DFT (r2SCAN) predicts that a Ga atom (neighbours O at 1.80, 1.86, 1.87 and 1.87 Å; nearest metal Ga at 3.13 Å; 4.53 Å from the defect) at an O vacancy (charge +1; the missing O was bonded to 3 Ga; nearest metals Ga at 1.8 Å, Ga at 2.3 Å, Ga at 2.7 Å, Ga at 2.9 Å and Ga at 3.0 Å) in amorphous oxide of In and Ga in the atomic ratio 1:2 (remark: a learned potential made the glass; it may ionize in a larger cell; this form is never the stable one in HSE06) has a net s spin on the atom (in its PAW sphere) of 0.006 electrons, a net p spin on the atom (in its PAW sphere) of 0.004 electrons and a net d spin on the atom (in its PAW sphere) of 0.001 electrons. HSE06//r2SCAN+rVV10 predicts that initially bare Si(100), with buckled dimers (p(2×2)), after adsorbing 1.7 HCl per nm² (1.18 nm² cell) (remark: r2SCAN+rVV10 missed its lab check on level shifts) has a highest occupied level of the slab (relative to vacuum) of -5.70 eV and a lowest unoccupied level of the slab (relative to vacuum) of -4.62 eV. DFT (r2SCAN) gives layered hexagonal (held flat) ZnO with Mg on 50% of the cation sites (clamped to the wurtzite phase's (0001) plane at +2% biaxial strain, one quasi-random Zn24Mg24O48 cell) (remark: not checked against measurements) a lattice constant a of 3.319 Å and a lattice constant c of 4.498 Å. RPBE gives B at the Rh(111)/α-quartz SiO2(0001) coincidence interface with O-terminated SiO2 (1 solute per 0.81 nm², 13:4 surface unit cell match, twist angle 13.9°, SiO2 strain -1.5% and -1.5%) (remark: the same calculation in r2SCAN missed its lab check; an idealized interface, with no sites tried inside the SiO2; the fracture surfaces are metastable; the bare oxygen-rich face may have a lower form) a Rice-Wang change in the work of separation per solute atom (negative if embrittling) (solute on the Rh fracture surface) of 1.12 eV. PBE0-D3(BJ) predicts that gaseous BH2(OSiMe3) has a B-H distance (centre to ligand) of 1.200 Å, a B-O distance (centre to ligand) of 1.339 Å, an intrinsic atomic orbital charge on the central B of 0.17 e and a Bader charge on the central B of 2.06 e. r2SCAN+rVV10 gives the reaction Si-CH3 + HF → Si-F + CH4 of one molecule with one Si-CH3 bond in amorphous carbon-doped silicon oxide (SiCOH) with a methyl/Si molar ratio of two thirds (represented by Si27C18O45H54) (molecule-free starting structure, one bond selected as typical: 1.84 Å long, 3 O and 1 C on the Si to be attacked, 3 H and 1 Si on the outgoing C, whose other bonds lie at 110°, 111° and 111° to it) (remark: the glass is a bond-switching model) a Bader charge of the attacked Si of 3.15 e and a Bader charge of the leaving C of -0.79 e. r2SCAN+rVV10 on rev-vdW-DF2 geometries predicts that an ordered monolayer of the phosphonic acid C4H11O3P (R-PO(OH)2 → RPO3H* + ½ H2, R = butyl) on bare Cu(100) (4.51 molecules per nm², 2 per cell) (remark: this kind of calculation missed its lab check; such changes were mostly too negative) has a change in work function on coating of -0.98 eV. binary-encounter-Bethe (BEB) theory on Hartree-Fock orbitals with an ωB97M-V threshold gives gaseous LaBr2 (name: lanthanum dibromide) (remark: not checked against measurements; Hartree-Fock's electronic state may differ from DFT's) a peak total electron-impact ionization cross section of 14.5 Å² and an electron energy at the peak of the ionization cross section of 56 eV.